Computed values

PBE+D3(BJ) predicts that a sheet of TiSn2Se6 in R-3 (2 layers) (remark: doubtful: the cells may differ in a second way, such as a distortion that only some of them made, so their differences needn't come from the stated change) has a DOS within ~0.2 eV of EF of 0.251 states/eV per atom. PBE+D3(BJ) gives zinc-blende GaN in F-43m a computed maximum gap around the Fermi energy of 1.762 eV and a computed HOMO-LUMO energy gap ΔEHL of 1.762 eV. As measured, GaN (F-43m) has a band gap of 3.3 eV (zincblende, 0 K, direct). HSE06@PBE predicts that a (010) film of GaAl2As3 (about 12 Å thick ({110} on the underlying cubic axes), with Sb for the outermost As) has an electron affinity of 3.76 eV. LDA gives the (11-20) surface of Y2ScAlO6 in P-6m2 (7.0 Å film) an ionization potential (IP) of 5.44 eV. r2SCAN+rVV10 predicts that neutral interstitial Cu (Cuᵢ) in hexagonal MoS₄Ta in No. 187 (24-atom cell, from the pure elements) (remark: doubtful: it includes the strain energy of another functional's geometry) has a formation enthalpy of -0.30 eV. LDA gives Sb substituting for Te (SbTe) (3-fold site) in a sheet of Bi₂GeTe₄ (1 in 16) a computed maximum gap around the Fermi energy of 0.872 eV and a computed HOMO-LUMO energy gap ΔEHL of 0.000 eV. r²SCAN gives spinel MnO₄Rh₂ (remark: not the ground state) a net spin moment of 0.71 μB per atom. PBEsol gives Na substituting for Mg (NaMg) (site 2 of 2) in monoclinic F₈Mg₃Zn in No. 12 (16.7% Na) a total spin moment ms of the cell of 1 μB and a maximum local spin moment of 0.205 μB. r2SCAN+D4 predicts that the (110) surface of tetragonal BiLaOTe₂ in No. 129 (6.4 Å film) has a work function Φ of 3.52 eV. r²SCAN predicts that the (100) surface of HfTiMo2Si4 in C2/m (12.5 Å film) has an E_surf of 2.24 J/m^2. r2SCAN+D3(BJ) predicts that the (11-20) surface of GaAlN2 in P3m1 (6.3 Å film) has a computed energy gap of 2.64 eV. PBE+D3(BJ) predicts that a neutral Cd vacancy in CdCl2 in R-3m (48-atom cell, Cd-rich) has a formation enthalpy of 5.65 eV. HSE06@PBE gives a slab model of the (112̄0) surface of InLiS₂ (about 8 Å thick (on the ordered crystal's own axes), with O for the outermost S) a computed lowest direct bandgap of 3.417 eV. PBEsol gives orthorhombic Mg₃O₄Zn in No. 65 a ΔEf of -2.42 eV/atom. r2SCAN+rVV10 gives monoclinic PtSe₃TeTi in No. 6 a DOS within ~0.2 eV of EF of 0.123 states/eV per atom. r²SCAN gives a nanosheet of In₆S₂SeTe₃ (remark: doubtful) an ionization potential (IP) of 5.88 eV. LDA predicts that the (100) surface of monoclinic AlGaO₃ (11.8 Å film) has an ionization potential (IP) of 7.47 eV. PBEsol gives CsCl-type CaHg in Pm-3m a DOS within ~0.4 eV of EF of 0.596 states/eV per atom. PBEsol gives AlInN2 in P-4m2 an atomic volume of 12.8 A^3/atom. PW91 predicts that the (100) surface of epsilon-Cu₃Sb (6.4 Å film) (remark: doubtful: it includes the strain energy of another functional's geometry) has an E_surf of 0.88 J/m^2. PBE+D3 predicts that a nanosheet of monoclinic Ga₃In₃S₂Se₄ in No. 8 (1 layer) has a computed lowest direct bandgap of 1.948 eV. PBEsol gives the (101̄0) surface of rhombohedral Pb₄S₃Se in No. 166 (3.6 Å film) an E_surf of 0.48 J/m^2. rSCAN gives trigonal Al₂C₄Mo₃Nb₃ in No. 164 a DOS within ~0.4 eV of EF of 0.469 states/eV per atom. PBE gives a slab model of the (100) surface of LaScTe (about 9 Å thick (on the ordered crystal's own axes), with Nb for the outermost Sc) an average nearest-neighbor distance of 2.924 angstrom, a thickness d from the bottommost to the topmost atom of 7.457 angstrom and a nearest-neighbor distance between a substituted site and the rest of the film of 2.793 angstrom. r²SCAN predicts that tetragonal AsPSn₂ in No. 123 has an isotropic aggregate VS of 2.473 km s⁻¹ and a ΘD (elastic) of 290.3 K. PBE predicts that PdPt3 in Pm-3m has an atomic volume of 15.5 A^3/atom. MACE-MPA-0 (machine-learned potential) gives the (112̄0) surface of hcp Zr (9.6 Å film) an E_surf of 1.66 J/m^2. Experiment gives Zr (α (hcp), P63/mmc) a mean surface energy of 1.9 J/m². RPBE predicts that Pt substituting for Cr (PtCr) in rhombohedral CrNaSe₂ in No. 166 (14.3% Pt) has a computed maximum gap around the Fermi energy of 0.636 eV and a computed HOMO-LUMO energy gap ΔEHL of 0.000 eV. PBE+D3 gives the (001) surface of rock-salt ClCs (10.3 Å film) an E_surf of 0.22 J/m^2. LDA gives C substituting for N in InAlNSb in R3m (1 in 7) a substitutional energy of 1.99 eV. LDA gives a nanosheet of orthorhombic Ge₂SSe in No. 26 (3 layers) (remark: doubtful: it includes the strain energy of another functional's geometry) a cleaving energy of 0.49 J/m^2. LDA predicts that a neutral Si-on-Ni antisite (SiNi) in rhombohedral CoNiSi₄ in No. 166 (24-atom cell) has a DOS within ~0.4 eV of EF of 0.278 states/eV per atom.